- CuPt2S4 (space group P2/m), self-trapped electron: r²SCAN (remark: no self-trapped carrier was found) stabilisation energy of the self-trapped state 0.00 eV
- monoclinic Nb2SrO6, self-localized electron: r²SCAN stabilisation energy of the self-trapped state 0.20 eV, energy level below the conduction band minimum 0.64 eV, lattice distortion energy 0.44 eV
- Cu2BeSnSe4 (space group I-4), self-trapped hole: r²SCAN (remark: no self-trapped carrier was found) stabilisation energy of the self-trapped state 0.00 eV
- Li6HoB3O9 (space group P2_1/c), self-localized electron: r²SCAN stabilisation energy of the self-trapped state 0.85 eV, energy level below the conduction band minimum 3.50 eV, lattice distortion energy 2.65 eV, hopping barrier 0.85 eV
- orthorhombic perovskite AlScO3, self-localized electron: r²SCAN stabilisation energy of the self-trapped state 0.58 eV, energy level below the conduction band minimum 1.47 eV, lattice distortion energy 0.89 eV, hopping barrier 0.12 eV
- BeZn3Te4 (space group P-43m), self-localized electron: r2SCAN+rVV10 (remark: no self-trapped carrier was found) stabilisation energy of the self-trapped state 0.00 eV
- α-FeP4 (space group P2_1/c), self-localized electron: r²SCAN (remark: no self-trapped carrier was found) stabilisation energy of the self-trapped state 0.00 eV
- ζ-Nb2O5, self-localized electron: r²SCAN stabilisation energy of the self-trapped state 0.05 eV, energy level below the conduction band minimum 0.67 eV, lattice distortion energy 0.62 eV
- Cd2MgTe3 (space group Cc), self-localized electron: r2SCAN+rVV10 (remark: no self-trapped carrier was found) stabilisation energy of the self-trapped state 0.00 eV
- SrTe3O8 (space group P4_2/m), self-trapped hole polaron: r²SCAN stabilisation energy of the self-trapped state 0.48 eV, height of the level above the top of the valence band 1.34 eV, lattice distortion energy 0.86 eV
- tilasite (CaMgAsO4F), self-localized electron: r²SCAN stabilisation energy of the self-trapped state 0.97 eV, energy level below the conduction band minimum 3.48 eV, lattice distortion energy 2.51 eV, hopping barrier 0.97 eV
- Al5C3N (space group P6_3/mmc), self-localized electron: r²SCAN (remark: no self-trapped carrier was found) stabilisation energy of the self-trapped state 0.00 eV
- chalcopyrite InAgS2, self-localized electron: r²SCAN (remark: no self-trapped carrier was found) stabilisation energy of the self-trapped state 0.00 eV
- InSc3S6 (space group R3), self-trapped hole polaron: r²SCAN (remark: no self-trapped carrier was found) stabilisation energy of the self-trapped state 0.00 eV
- SrBi6O20P4 (space group P-1), self-localized electron: r²SCAN stabilisation energy of the self-trapped state 0.78 eV, energy level below the conduction band minimum 1.96 eV, lattice distortion energy 1.18 eV
- Pd3Nb2Se8 (space group Pbam), self-localized electron: r²SCAN (remark: no self-trapped carrier was found) stabilisation energy of the self-trapped state 0.00 eV
- HgLiCsS2 (space group Cmme), self-trapped hole polaron: r2SCAN+rVV10 stabilisation energy of the self-trapped state 0.19 eV, height of the level above the top of the valence band 1.16 eV, lattice distortion energy 0.97 eV
- ordered In0.5Ga0.5As (space group I-42d), self-localized electron: r2SCAN+rVV10 (remark: no self-trapped carrier was found) stabilisation energy of the self-trapped state 0.00 eV
- ordered CdTe0.75S0.25 (space group Pmm2), self-localized electron: r2SCAN+rVV10 (remark: no self-trapped carrier was found) stabilisation energy of the self-trapped state 0.00 eV
- Ga3Ru (space group P4_2/mnm), self-trapped hole polaron: r²SCAN (remark: no self-trapped carrier was found) stabilisation energy of the self-trapped state 0.00 eV
- KF·2H2O (space group Pmc2_1), self-localized electron: r2SCAN+rVV10 (remark: no self-trapped carrier was found) stabilisation energy of the self-trapped state 0.00 eV
- MgCa3O4 (space group Cmmm), self-localized electron: r²SCAN (remark: no self-trapped carrier was found) stabilisation energy of the self-trapped state 0.00 eV
- AlCd2AgTe4 (space group I-42m), self-trapped hole polaron: r2SCAN+rVV10 (remark: no self-trapped carrier was found) stabilisation energy of the self-trapped state 0.00 eV
- rocksalt BaO (space group Fm-3m), self-trapped hole polaron: r²SCAN stabilisation energy of the self-trapped state 0.15 eV, height of the level above the top of the valence band 1.07 eV, lattice distortion energy 0.92 eV